formula; symmetry; theory; E_f [eV/atom]
Ti3ZrC4; Pm-3m; DFT (PBE); -0.84